DFT results

formula, case, functional, remark, result
In(001) [I4/mmm] on top of Ca2GeO4(100) [Pnma], -, r2SCAN+rVV10, -, minimum atom–atom distance between film and substrate 2.33 Å; interface dipole (ID) 2.40 eV
"crystalline Nb3YN4/ZrO2, interfacial oxygen 7 nm⁻²", -, r²SCAN, a learned potential made the glass; this method failed its lab check, effective work function 4.544 eV
"crystalline WN/ZrO2, interfacial oxygen 7 nm⁻²", -, r²SCAN, a learned potential made the glass, vacuum work function of the electrode cleaved from the insulator 6.489 eV
Hf in Cu, -, r²SCAN, -, slope of SFE versus solute concentration -1.235 mJ/m² per at.%; SF energy of the undoped metal 51.074 mJ/m²; volume misfit of the solute atom 10.767 Å³
R32 Ga7Te10(01-12) on P4/nmm LaOF(100), -, r2SCAN+rVV10 with HSE06 band edges, -, barrier height for holes going from the film to the substrate 2.17 eV; barrier height for electrons going from the substrate to the film -2.74 eV
Co2Si(100) [Pnma] deposited on Sb2S3(101) [Pnma], -, r2SCAN+rVV10 with HSE06 band edges, this method failed a lab check: a barrier's change between two metals on one substrate, ΦBn 0.97 eV; ΦBp 0.81 eV
P incorporated on the As sublattice at the Al0.25Ga0.75As-on-GaAs(001) interface, 1.56×10¹⁴ per cm², r²SCAN, -, "substitutional impurity energy on the arsenic site in the bulk region of GaAs, referenced to the principal interface site 0.03 eV; ΔE vs. main interface site (As site, GaAs atomic layer 8) 0.03 eV; relative energy E_rel at the arsenic site in the 4th atomic plane of GaAs (main interface site as reference) 0.03 eV; relative energy (As site in the 2nd atomic layer of GaAs vs. main interface site) 0.03 eV; energy on the As site in the first atomic layer of Al0.25Ga0.75As relative to the main interface site 0.00 eV; substitutional impurity energy on the arsenic site in the bulk region of Al0.25Ga0.75As, referenced to the principal interface site 0.00 eV"
Si0.7Ta0.3O1.84N0.2 gate dielectric on 4H-SiC, -, r2SCAN with hybrid band edges, a learned potential made the glass; this method failed a lab check: barrier for electrons, conduction-band offset ΔEc (insulator relative to the semiconductor) 1.713 eV
VNi3(001) [I4/mmm] deposited on SiC2N4(100) [Pn-3m], -, r2SCAN+rVV10 with HSE06 band edges, this method failed a lab check: a barrier's change between two metals on one substrate, ΦBn 2.64 eV; ΦBp 2.93 eV
ScS(100) [Fm-3m] deposited on NaF(100) [Fm-3m], -, r2SCAN+rVV10 with HSE06 band edges, this method failed a lab check: a barrier's change between two metals on one substrate, ΦBn 2.71 eV; ΦBp 6.12 eV
Cu(001)/quartz-structured GeO2(0001) stack, -, r2SCAN+rVV10 with HSE06 band edges, -, ΦBn 0.25 eV
Bi2O2Te(101) [I4/mmm] on a La2O3(01-11) [P-3m1] substrate, -, r2SCAN+rVV10 with HSE06 band edges, -, barrier height for holes going from the film to the substrate 2.32 eV
interfacial Se occupying the P site at the Au(001)/InP(001) contact, 1.43×10¹⁴ per cm², r²SCAN, a lone dopant may differ; an idealized interface; this method failed its lab check on Si and Ge, "substitutional impurity energy on the phosphorus site in the bulk region of InP, referenced to the principal interface site 0.81 eV; relative energy (P-site substitution in the 6th InP atomic layer vs. main interfacial site) 0.54 eV; relative energy E_rel at the phosphorus site in the 4th atomic plane of InP (main interface site as reference) 0.32 eV; relative energy (P site in the 2nd atomic layer of InP vs. main interface site) 0.00 eV"
AlxGa1−xSb (x = 0.4375)–InAs heterointerface grown on InAs(001), -, HSE06 + spin-orbit coupling, -, barrier height for electrons going from the first layer to the second layer -1.253 eV; barrier height for holes going from the first layer to the second layer 0.439 eV; calculated band gap of the first layer 1.113 eV; calculated band gap of the second layer 0.300 eV
TbMg(110) [Pm-3m] on top of GeSe(001) [Pnma], -, r2SCAN+rVV10, this method failed a lab check: work of separation, interface separation energy 2.55 J/m^2
Hf3Si2/diamond(001) stack, -, r²SCAN, -, interfacial energy 3.46 J/m^2
crystalline HfN/Al2O3, -, r²SCAN, a learned potential made the glass, vacuum work function of the electrode cleaved from the insulator 4.738 eV; work per unit area to separate the interface without relaxation 1.106 J/m^2
Rh(111) on ZrO2(210) (polar orthorhombic hafnia structure), -, r2SCAN+rVV10, -, interface spacing 1.83 Å
YB12/InGaP2(001) stack, -, r2SCAN with HSE06 band edges, this method failed its lab check, ΦBn 0.34 eV; ΦBp 1.39 eV
ZrO2(001) [P42/nmc] on top of Al2O3(100) [C2/m], -, r2SCAN+rVV10, -, interface separation energy 0.44 J/m^2; minimum atom–atom distance between film and substrate 2.04 Å; interface dipole (ID) -0.67 eV
Zr0.7Tm0.3O1.85 gate dielectric on 4H-SiC, -, r2SCAN with hybrid band edges, a learned potential made the glass; this method failed a lab check: barrier for electrons; 4f levels left out, conduction-band offset ΔEc (insulator relative to the semiconductor) 0.375 eV
WSi2(001) [I4/mmm] on top of TiSi2(010) [Cmcm], -, r2SCAN+rVV10, -, interface separation energy 3.44 J/m^2; minimum atom–atom distance between film and substrate 2.36 Å; contact potential across the interface 0.84 eV
Mo(110)/baddeleyite-structured ZrO2(001) stack, -, r2SCAN+rVV10 with HSE06 band edges, -, ΦBn 1.27 eV
Sc0.8Ti0.2O1.6 gate dielectric on InP, -, r2SCAN with hybrid band edges, a learned potential made the glass; this method failed its lab check, conduction-band offset ΔEc (insulator relative to the semiconductor) 2.219 eV; valence-band offset ΔEv (hole barrier) 1.988 eV